Calculated properties

ωB97M-V//ωB97X-D3(BJ) gives TiHI3 + SiH4 → TiH2I2 + SiH3I (gas-phase ligand exchange) (remark: not checked against measurements) an enthalpy of reaction at 298 K of 103.3 kJ/mol, a Gibbs free energy of reaction at 100 °C and 1 bar of 92.6 kJ/mol, a Gibbs free energy of reaction at 200 °C and 1 bar of 88.9 kJ/mol, a Gibbs free energy of reaction at 300 °C and 1 bar of 84.9 kJ/mol and a Gibbs free energy of reaction at 400 °C and 1 bar of 80.8 kJ/mol.
r2SCAN predicts that interstitial Ni at the P core of the Lomer edge dislocation in GaP [F-43m] (Burgers vector 1/2⟨110⟩, line along ⟨110⟩, glide plane (001), core structure: 5/7 ring, one defect per 15.4 Å of line) (remark: this method missed its lab check in Si; the crystal between the cell's cores is strongly sheared) has a dislocation binding energy of the defect with charge 0, positive if attractive of 0.60 eV.
RPBE//rev-vdW-DF2 gives CH2CCH2 adsorbed on Ni-terminated δ-Ni2Si(100) (axes b < a < c) precovered with 8.6 SiCl per nm² (1.05 nm² cell) (remark: the same calculation in rev-vdW-DF2 missed its lab check on clean surfaces; the layer has a lower arrangement that the search missed; it binds differently on the clean surface) a shift in adsorption energy vs. the clean surface (positive if weaker) of 1.00 eV.
r2SCAN predicts that Sc on Si's site in Si2N2O [Cmc21] (charge -1) has a N Bader charge (one atom, 3.2 Å from the defect center) of -2.31 e, a Si Bader charge (one atom, 3.3 Å from the defect center) of 3.12 e, an O Bader charge (one atom, 3.4 Å from the defect center) of -1.65 e and a N Bader charge (one atom, 3.7 Å from the defect center) of -2.31 e.
r2SCAN gives vacancy-trapped iodine in molybdenum (Mo) [No. 229] (iodine with 14 Mo in its first coordination shell) (remark: rough, from a coarse k-mesh) a trace of the relaxation volume tensor of 3.7 Å³.
r2SCAN molecular dynamics gives one impact of a neutral 50 eV Ar atom on β-Si3N4(0001) with 6.0 NH2 and 6.0 NH per nm², after adding 5.3 HCl per nm² (perpendicular incidence, target point 0.1 Å from the highest Si, line 1.22 Å from H lying 4.1 Å above the top and 0.33 Å from H lying 3.1 Å above the top, substrate at 0 K) (remark: the total energy wasn't well conserved; one trajectory, not a mean) a maximum recoil energy Er,max of Si slab atoms of 1.42 eV, a maximum recoil energy Er,max of N slab atoms of 18.32 eV, a maximum recoil energy Er,max of H slab atoms of 4.28 eV and a maximum recoil energy Er,max of Cl slab atoms of 4.29 eV.
r2SCAN gives an As• site back-bonded to two Ga and one As, near the interface of Al2O3 grown on As-terminated GaAs(001) (1.6 Å into the GaAs from interface 2, the lower As-terminated (001) face of GaAs against Al2O3, total charge 0, reaction: As-H → H in one of that atom's back bonds) (remark: one path at one site in one model; the bonds that change differ from those named; not checked against measurements) a barrier height for the reverse reaction of 1.10 eV.
r2SCAN gives the 11 O atoms (those within 4 Å of the defect) at interstitial H (charge -1; as H on metal; nearest metals Ga at 1.5 Å, Zn at 2.2 Å, Ga at 2.7 Å, Ga at 3.2 Å and Zn at 3.7 Å) in amorphous ternary oxide containing gallium and zinc in a mole ratio of 2 to 1 (remark: not checked against measurements; a learned potential made the glass; usually not the lowest form at this charge; without the cell's charged background, about 0.2 eV higher per unit of positive charge) a mean initial-state O 1s core-level shift (CLS) in binding energy vs. the same atoms without the defect of -0.23 eV.
rev-vdW-DF2 gives 3-atom Sb cluster on clean Ge(100), p(2×2) asymmetric-dimer reconstruction (adsorbed without reacting with the surface) (remark: the same calculation in r2SCAN+rVV10 missed its lab check) a ΔE(upright or heaped − flat-lying) of 0.46 eV.
DD-r2SCAN gives the vacancy–Si complex (Va(O)–Si(Al)) in rhombohedral lanthanum aluminate (energetically preferred configuration in each charge state) (remark: rough, as the host's stress is far from linear; the pair may not be bound; not checked against measurements) a pressure coefficient of the (+2/+1) charge transition level with respect to the valence band edge of -10 meV/GPa and a pressure coefficient of the energy separation from the (+2/+1) level up to the CBM of 2 meV/GPa.
r2SCAN predicts that an extra Ni atom in amorphous LaAlO3 (charge +2, Fermi level at mid-gap, mean over cells' lowest sites) (remark: not checked against measurements; a learned potential made the glass) has a solution energy with respect to elemental bulk Ni of 1.01 eV and a solution energy relative to a free nickel atom of -3.58 eV.
RPBE//rev-vdW-DF2 gives the reaction Cu(Me-amd)* + H* → Cu* + HMe-amd* on Al/Cu-terminated θ-CuAl2(101) (HMe-amd: N,N'-dimethylacetamidine, Me-amd: N,N'-dimethylacetamidinate) an energy barrier measured from the isolated adsorbed reactants of 1.28 eV.
r2SCAN predicts that the N–Hf complex (N(O)–Hf(Y)) in cubic yttrium oxide [No. 206] (charge 0, C1 symmetry, atom: the defect's N, with 1 Hf, 3 Y and 2 O as neighbours) has a largest eigenvalue of the on-site force-constant matrix (all other atoms held fixed) of 21.8 eV/Å², an on-site force constant along the intermediate principal axis (all other atoms fixed) of 12.2 eV/Å² and a lowest eigenvalue of the single-atom Hessian (all other atoms frozen) of 10.1 eV/Å².
PBEsol on HSE06 geometries gives the Zr–In complex (Zr(Hf)–In(Hf)) in monoclinic hafnium oxide (charge 0, spin 1/2, about C1 symmetry, nucleus: Hf with 7 O at 2.07 to 2.18 Å, 2.07 Å from the atom with the most spin) a Voronoi atomic spin population ρ of -0.012 electrons.
ωB97X-D3(BJ) predicts that the reactant complex (RC) of the protolysis MoH3Cl(g) + H2(g) → MoH4(g) + HCl(g) (spin triplet) has a molar entropy at 298 K and 1 bar referenced to the isolated reactants of -99.8 J/(mol K), a r_Mo–H (extra reactant–reactant bond) of 1.93 angstrom, a Mayer bond order of the additional Mo–H bond between the two reactants of 0.28, a Hirshfeld charge of the first reactant fragment of -0.08 e and an integrated spin density on the atoms of reactant 1 of 1.93.
collision-limit rate theory on PBE0-D3(BJ)//ωB97X-D3(BJ) gives the gas-phase abstraction Rh(EtCp)(chd) + Br → Rh(cyclo[C(CH2CH2)CHCHCHCH])(chd) + HBr (chd: 1,3-cyclohexadiene) (remark: not checked against measurements; no saddle was found, and the real rate may be far lower) a log10 k∞ at 100 °C (upper limit, k∞ in cm³ molecule⁻¹ s⁻¹) of -14.9, a log10 k∞ at 200 °C (upper limit, k∞ in cm³ molecule⁻¹ s⁻¹) of -13.3, a log10 k∞ at 300 °C (upper limit, k∞ in cm³ molecule⁻¹ s⁻¹) of -12.2 and a log10 k∞ at 400 °C (upper limit, k∞ in cm³ molecule⁻¹ s⁻¹) of -11.5.
DD-r2SCAN predicts that the N–Sc complex (N(i)–Sc(Ga)) in gallium nitride (GaN) (total magnetic moment 1 μB for q = +2 and 2 μB for q = +1) (remark: the carrier changes its orbital on the way; from an extrapolated curve; such barriers missed their lab check, and real ones can be far lower) has an Eb,p (classical, CC diagram, q = +1 before capture) of 0.09 eV and a hole capture barrier from Marcus theory (initial charge state +1) of 0.10 eV.
RPBE-D3//r2SCAN+rVV10 predicts that MoCl5 adsorbate on F-modified α-cristobalite SiO2(101) (F: 4.9 nm⁻²) (adsorbed without dissociation, 0.61/nm²) (remark: not checked against measurements) has a ΔE_ads (negative means binding) of -0.39 eV.
HISS predicts that interstitial H near the interface of Al2O3 on cation-terminated In0.5Ga0.5As(001) (0.1 Å into the amorphous Al2O3 from interface 1, the upper cation-terminated (001) face of In0.5Ga0.5As against Al2O3, bonded to 1 O at charge +1, bonded to 1 O at charge -1, Fermi level at the VBM of In0.5Ga0.5As, against H2 molecules) (remark: one site in one model; the H stays a proton, with its electrons on the stack's own atoms; not checked against measurements) has a formation energy (q = 0) of 0.58 eV and a formation energy (q = -1) of 1.62 eV.
ωB97M-V//ωB97X-D3(BJ) predicts that the gas-phase protolysis Hf(N(CH3)2)4 + (CH3)2NNH2 → Hf(CH3N(CH3)NH)(N(CH3)2)3 + HN(CH3)2 (remark: this method missed its lab check on transition metals' reaction enthalpies) has an enthalpy of reaction at 298 K of -40.5 kJ/mol, a Gibbs free energy of reaction at 100 °C and 1 bar of -34.6 kJ/mol, a Gibbs free energy of reaction at 200 °C and 1 bar of -33.6 kJ/mol, a Gibbs free energy of reaction at 300 °C and 1 bar of -32.7 kJ/mol and a Gibbs free energy of reaction at 400 °C and 1 bar of -31.9 kJ/mol.
HSE06 on r2SCAN geometries predicts that an In atom (bonded to 5 O; 3.99 Å from the defect) at an O vacancy (charge +2; the missing O was bonded to 3 In and 1 Zn; nearest metals In at 2.3 Å, In at 2.5 Å, In at 2.6 Å, In at 2.8 Å and Zn at 2.9 Å) in amorphous ternary oxide containing indium and zinc in a mole ratio of 2 to 1 (remark: such values missed their lab check, which had only other elements; a learned potential made the glass; includes a lasting rearrangement of the glass) has a ¹¹⁵In NQCC (C_Q) of 229 MHz.
optB88-vdW//rev-vdW-DF2 predicts that surface decomposition of N(CH3)3* to CH3N(CH2)CH3* + H* on the Al termination of NiAl(100) (remark: not checked against measurements) has a ΔEr (each adsorbed species calculated separately) of -0.77 eV.
LAK with a full core hole on r2SCAN geometries predicts that an O atom (of a hydroxyl; neighbours In at 2.20 Å (which has 6 O), In at 2.23 Å (6 O), In at 2.29 Å (6 O); H at 0.995 Å; 1.0 Å from the defect) at interstitial H (charge +1; as a hydroxyl; nearest metals In at 2.6 Å, In at 2.7 Å, In at 2.7 Å, In at 2.8 Å and In at 3.0 Å) in amorphous ternary oxide containing indium and zinc in a mole ratio of 5 to 1 (remark: such values missed their lab check; a learned potential made the glass) has an O K-edge onset energy relative to that of the same atom in the defect-free cell of 2.28 eV and an E_centroid(with defect) − E_centroid(without defect) for the same atom's O K-edge absorption of 1.19 eV.
DD-RSH-CAM predicts that Au at an interstitial site (Au(i)) in rhombohedral antimony telluride [No. 166] (remark: an unsure finite-size correction; a lower state may be missing; spin-orbit coupling matters here, and is left out; less sure for a partly filled d or f shell; a charge may not be stable; this method missed its lab check) has a transition level (+/-) above Ev of 0.24 eV and a transition level (+/-) below Ec of 0.04 eV.